Calculated properties

- orthorhombic Zn2SiO5(100) slab in Imm2, top layer 2 Zn, then 2 O, from the bulk band edges: HSE06 ionization energy 7.84 eV
- monoclinic Cu3GaAl2Se6(11-2) slab in C2, top layer 3 Cu, then 3 Se, 3 Cu, 3 Se and 3 Al, from the bulk band edges: HSE06 ionization energy 5.73 eV
- tetragonal Hf2Pd2InBi(101) slab in I-42d, top layer HfBi, then Pd and HfIn, from the bulk band edges: r2SCAN ionization energy 4.09 eV
- tetragonal Sr2FeSbO6(001) slab in I4/m, top layer Sr2O2, then FeSbO4, from the bulk band edges: HSE06 ionization energy 4.41 eV
- monoclinic Sn(SeO3)2(001) slab in P21/c, top layer SeO, then O and O, from the bulk band edges: HSE06 ionization energy 8.05 eV
- HgCdS2 in Pna21, (110) surface, ending in HgS over HgS, from the bulk band edges: r²SCAN+rVV10 ionization energy 5.60 eV
- triclinic Ba2V2O7(100) slab in P-1, top layer a half-occupied layer of O, then O, from the bulk band edges: HSE06 ionization energy 8.12 eV
- monoclinic InV2O6(010) slab in C2, top layer V, then 2 O, from the bulk band edges: r²SCAN+U ionization energy 7.68 eV
- triclinic SrGa2(P2O7)2(112) slab in P-1, top layer a half-occupied layer of O, then O, from the bulk band edges: r2SCAN ionization energy 8.25 eV
- monoclinic Nd2HgO4(100) slab in C2/m, top layer O, then O and NdHg, from the bulk band edges: HSE06 (remark: 4f levels left out) ionization energy 6.86 eV
- SrRuO3 in P21/m, (001) surface, ending in O over Sr, from the bulk band edges: HSE06 ionization energy 5.98 eV
- tetragonal Cu2InBSe4(110) slab in I-4, top layer Se, then CuIn, from the bulk band edges: HSE06 ionization energy 5.61 eV
- monoclinic Cu2Al2TeSe3(20-1) slab in C2, top layer Se, then Al, from the bulk band edges: r2SCAN ionization energy 5.33 eV
- Sr3In2O6 in I4/mmm, (103) surface, ending in Sr over 2 O, from the bulk band edges: r2SCAN ionization energy 3.42 eV
- α-Y2Si2O7(01-1) slab in P-1, top layer 3 O, then O, from the bulk band edges: r2SCAN ionization energy 7.66 eV
- natrochalcite-type NaCo2Mo2O10H3(001) slab, top layer O, then a half-occupied layer of Na and Mo, from the bulk band edges: r²SCAN+U ionization energy 6.80 eV
- double perovskite Sr2CaIrO6(10-1) slab, top layer O, then O, from the bulk band edges: r2SCAN ionization energy 5.26 eV
- monoclinic C10H8Cl2N2OPb(101) slab in C2, top layer H, then H and HCl, from the bulk band edges: HSE06 ionization energy 6.15 eV
- monoclinic C4H14CdCl4N2(011) slab in P21/c, top layer HCl, then H, from the bulk band edges: HSE06 ionization energy 7.13 eV
- tetragonal Ca6MoO8(101) slab in I4/mmm, top layer a half-occupied layer of Ca, then O, from the bulk band edges: r²SCAN+U ionization energy 3.42 eV
- orthorhombic Cu2ZnSiTe2Se2(111) slab in Fmm2, top layer a half-occupied layer of Zn, then Te, from the bulk band edges: r2SCAN ionization energy 4.37 eV
- SrGa2S4 in Fddd, (001) surface, ending in half a plane of Sr over S, from the bulk band edges: r2SCAN ionization energy 4.62 eV
- rhombohedral Na4CdP2(0001) slab in R-3m, top layer Na, then P, from the bulk band edges: r²SCAN+rVV10 ionization energy 3.37 eV
- C10H8O6Zn in C2/c, (111) surface, ending in H (out of HC2) over H (out of H2C2), HC (out of ZnHCO3), H, H, HO, C, ZnO3 (out of ZnHCO3), HC2 (out of H2C2), 2 C (out of HC2) and HO2, from the bulk band edges: HSE06 ionization energy 5.84 eV